## SiBrCl3 adsorbed on the Si-terminated Mo5Si3(110) surface
r²SCAN+rVV10//rev-vdW-DF2 results
remark: the same calculation in rev-vdW-DF2 missed its lab check
adsorption energy (negative if bound): -0.47 eV
formation energy (against HCl(g), SiH4(g), HBr(g) and H2(g)): -3.73 eV

## Sr2N (space group R-3m), r2SCAN structure
PBEsol + Boltzmann transport with a constant mean free path results
remark: the same calculation in r2SCAN missed its lab check; without dispersion, so weakly bound layers or chains may lie too far apart; so anisotropic that a polycrystal's value can lie far from the mean
ordinary weak-field Hall coefficient at 295 K (negative if electron-like) (field along a): -3.30 ×10⁻¹⁰ m³/C
ordinary weak-field Hall coefficient at 295 K (negative if electron-like) (field along c): -5.35 ×10⁻¹⁰ m³/C
ordinary weak-field Hall coefficient at 295 K (negative if electron-like) (averaged over directions): -3.99 ×10⁻¹⁰ m³/C

## amorphous HfO2 with 6.7 OH/nm², reaction CH3S* + H* → MeSH at a full inhibitor layer of methanethiol (bound by MeSH + OH* → CH3S* + H2O; 3.3 per nm²), 1.19 nm² cell
transition-state theory on r²SCAN+rVV10 results
remark: this method missed its lab check on layers' densities and losses; an unconfirmed saddle; one patch of a glass that a learned potential made; with estimated vibrations
Arrhenius activation energy of the forward reaction (250 °C): 0.85 eV
log10 of the prefactor of the forward reaction in s⁻¹ (250 °C): 13.5
log10 of the rate constant of the forward reaction in s⁻¹ (250 °C): 5.3
log10 of the reverse rate constant in s⁻¹ (250 °C): 12.3

## the reaction Mo(CO)2(NO)* → Mo(CO)(NO)* + CO* on Mo(111)
r²SCAN+rVV10//rev-vdW-DF2 results
remark: this method puts whole depositions too far uphill
reaction energy (each species adsorbed separately): -0.08 eV

## gas-phase reaction Si(OCH3)3(CH2CH2CH3) + Si(OH)3(Si(OH)3) → Si(OCH3)2(Si(OH)3)(CH2CH2CH3) + Si(OH)3(OCH3), second reactant: a molecular model of an oxygen vacancy, which is an Si-Si bond; surface modeled: silica
r²SCAN-D4//ωB97X-D3(BJ) results
remark: not checked against measurements
reaction enthalpy at 298 K: -1.2 kJ/mol

## an adlayer of atomic H on Al-terminated Al3Ti(110), 1.4 nm² cell
RPBE//rev-vdW-DF2 results
remark: not checked against measurements
mean formation energy per adsorbate (15.0 per nm², against H2(g)): 0.03 eV
mean formation energy per adsorbate (17.1 per nm², against H2(g)): 0.03 eV
mean formation energy per adsorbate (21.4 per nm², against H2(g)): 0.05 eV

## the Σ75 (7-51)[11-2] symmetric tilt grain boundary in rock-salt MgO
DFT (PBEsol) results
remark: from thin grains and few k-points, so it can be tenths of an eV off; the two grains' band edges are offset, which narrows the gap
highest occupied level relative to the bulk valence band maximum: 0.30 eV
lowest empty level relative to the bulk conduction band minimum: -0.76 eV

## the gas-phase reaction Mo((CH3)3CN)2Cl2 → Mo((CH3)3CN)2Cl + Cl
a collision-limit estimate on PBE0-D3(BJ) with Lindemann falloff results
remark: not checked against measurements
log10 of an upper bound on the rate constant in s⁻¹ (300 °C, in 100 Pa of N2): -19.6

## reaction 49/6 NiAl(s) + Ni(acac)2(g) → 11/6 Ni5Al3(s) + 4/3 Al2O3(s) + 13/2 C(s) + 7/2 CH4(g), acac: acetylacetonate
rev-vdW-DF2 results
remark: this method missed its lab check, putting depositions too far uphill
electronic reaction energy: -14.04 eV
reaction free energy with each gas at 1 bar (200 °C): -14.95 eV
reaction free energy with each gas at 1 bar (300 °C): -15.09 eV
reaction free energy with each gas at 1 bar (400 °C): -15.22 eV

## N solute at the 52.2° asymmetric (3 -4 0)/(2 -11 10) boundary, Σ75, in FCC Rh, lowest arrangement found, 3.69 solute atoms per nm²
RPBE results
remark: not checked against measurements; the solute changed the boundary's structure; a lower structure may exist
segregation energy from its most stable site in bulk Rh (negative if bound) (mean per solute atom): -1.19 eV

## amorphous Si3N4 with 4.3 NH2 and 4.3 NH per nm², reaction [C7H5O2]* + MoO2Cl2 → Cl* + [C7H5O2]MoO2Cl at a full inhibitor layer of benzoic acid (bound by PhCOOH + NH2* → C7H5O2* + NH3; 4.3 per nm²), 1.16 nm² cell
rev-vdW-DF2//r²SCAN+rVV10 results
remark: not checked against measurements; a higher saddle may lie on the way; its edge-sharing tetrahedra may be unusually reactive; one patch of a glass that a learned potential made; the slab has a lower form
transition-state energy (relative to the separated reactants): 2.32 eV
activation barrier (from the adsorbed state): 2.65 eV

## 4L-MoSe2 in the AbA/BaB/AbA/BaB stacking configuration, sites lettered from the bottom, anions in capitals
rev-vdW-DF2 results
remark: not checked against measurements
valence band maximum relative to the vacuum above: -5.252 eV
conduction band minimum relative to the vacuum above: -4.321 eV

## ε-ZrH2 (space group I4/mmm)
r²SCAN + Boltzmann transport with electron-phonon scattering results
remark: this method missed its lab check
phonon-limited resistivity at 295 K (along a): 14.9 μΩ cm
phonon-limited resistivity at 295 K (along c): 14.7 μΩ cm
phonon-limited resistivity at 295 K (from the conductivity's mean over directions): 14.9 μΩ cm
electron mean free path at 295 K, as ρλ over the phonon-limited resistivity: 13.0 nm

## a-SiO2 with 4.1 F/nm², reaction F* + HfCl4 → Cl* + HfFCl3, 1.45 nm² cell
r²SCAN+rVV10 results
remark: an unconfirmed saddle; one patch of a glass that a learned potential made; the slab has a lower form
Hf-F distance at the transition state (a bond that the reaction forms): 2.03 Å
Cl-Si distance at the transition state (a bond that the reaction forms): 2.16 Å
F-Si distance at the transition state (a bond that the reaction breaks): 1.94 Å
Hf-Cl distance at the transition state (a bond that the reaction breaks): 2.70 Å
lower bound on the transition state's imaginary frequency: 17 cm-1

## Al-doped HfO2/SiO2 on Si(001), Si dangling bond (backed by two Si and one O) (charge +1; 1.0 Å into the Si from the Si/SiO2 interface at the channel's lower face; nearest its centre are Si at 0.0 Å, O at 1.6 Å and Si at 2.3 Å) in a stack
PBEsol on HSE06 geometries results
remark: atoms' shifts narrowly missed their lab check; one small model of the interface
initial-state Si 2p binding-energy shift caused by the defect (mean over 2 atoms 3.8 Å from the defect's centre): 0.33 eV
initial-state Si 2p binding-energy shift caused by the defect (mean over 2 atoms 3.9 Å from the defect's centre, the lower in value of 2 sorts there): 0.31 eV
initial-state Si 2p binding-energy shift caused by the defect (one atom 3.9 Å from the defect's centre, the higher in value of 2 sorts there): 0.43 eV
initial-state Si 2p binding-energy shift caused by the defect (one atom 4.0 Å from the defect's centre, the lower in value of 2 sorts there): 0.30 eV
initial-state Si 2p binding-energy shift caused by the defect (one atom 4.0 Å from the defect's centre, the higher in value of 2 sorts there): 0.37 eV
initial-state O 1s binding-energy shift caused by the defect (one atom 4.1 Å from the defect's centre): 0.32 eV

## rutile SnO2, nitrogen substitutional on oxygen, charge +2, spin 1/2, about C1 symmetry, nucleus: N with 1 O at 1.40 Å and 2 Sn at 2.06 to 2.25 Å, part of the defect and with the most spin
PBEsol on HSE06 geometries results
remark: this charge is never the stable one
isotropic ¹⁴N hyperfine coupling a: 29.3 MHz
axial ¹⁴N hyperfine coupling b (A∥ = a + 2b): 36.2 MHz
quadrupole coupling eQVzz/h of ¹⁴N: -4.40 MHz
net spin on the atom (in its Voronoi cell): 0.706 electrons